Computed values

MnCu₃Al₄ (space group R3̄m) / r2SCAN / formation energy from the elements -0.17 eV/atom